Crystal & Symmetry & Theory & Calculated onset above band gap [eV] & Onset of direct absorption at 10 per μm [eV] & Direct absorption at 589 nm [per μm] & Efficiency of an ideal solar cell 0.5 μm thick by direct absorption [%] \\
\hline
WNBr3 & P-1 & r²SCAN+rVV10 shifted to the HSE06 gap & 0.06 & 2.40 & 0.00 & 17.2 \\
GaPbSbO6 & #163 & r²SCAN shifted to the HSE06 gap & 0.09 & 3.81 & 4.1 & 27.5 \\
MoTl2RbCl8 & #10 & r²SCAN+U+rVV10 shifted to the HSE06 gap & 0.10 & 0.78 & 12 & 18.9 \\
Cr3TeI6Br & #156 & r²SCAN+U+rVV10 shifted to the HSE06 gap & 0.36 & 1.93 & 16 & 21.0 \\